Simulation summary

* Pt4MgLa2Si3 (112) surface (P-4m2), PtSi termination above La2MgPt2Si: DFT-r2SCAN direction-averaged surface stress (tensile positive) 0.9 N/m
* La5B2N6 (010) surface (C2/m), La5B2N6 termination above La5B2N6: DFT-r2SCAN direction-averaged surface stress (tensile positive) 0.2 N/m